DFT results

## GaBAs2 [R3m, rhombohedral], +2.4% biaxial strain in the (0001) plane, other dimensions held
PET-OMat-S (machine-learned potential) results
strain energy Es: 12.00 meV per atom
average in-plane stress (tensile positive): 4.059 GPa

## Ge5Si [P3m1, trigonal], +1.5% biaxial strain in the (11-20) plane
PET-OMAD-S (machine-learned potential) results
strain energy Es: 4.582 meV per atom
average in-plane stress (tensile positive): 2.137 GPa

## rocksalt hafnium monocarbide, +4.5% shear strain between [001] and [110]
PET-MAD-S 1.6 (machine-learned potential) results
strain energy Es: 12.42 meV per atom
shearing stress (τ): 7.139 GPa

## c-boron nitride, +1.5% biaxial strain in the (001) plane
GFN1-xTB (tight binding) results
strain energy Es: 6.789 meV per atom
average in-plane stress (tensile positive): 12.05 GPa

## hcp magnesium metal, +4.5% biaxial strain in the (10-10) plane
GGA-PBE results
remark: doubtful
strain energy Es: 12.40 meV per atom

## alpha-germanium monotelluride [R3m, rhombohedral], -3% uniaxial strain along [1-100]
SevenNet-l3i5 (machine-learned potential) results
strain energy Es: 4.198 meV per atom
σ_uniaxial (tensile > 0): -1.528 GPa

## ordered Sc0.5Al0.5N [P3m1, trigonal], -1.2% biaxial strain in the (0001) plane
DFT-LDA results
strain energy Es: 2.092 meV per atom
average in-plane stress (tensile positive): -2.395 GPa

## ordered AlP0.5As0.5 [P3m1, trigonal], +3.6% biaxial strain in the (0001) plane, other dimensions held
GGA-PBEsol results
strain energy Es: 31.43 meV per atom
average in-plane stress (tensile positive): 6.013 GPa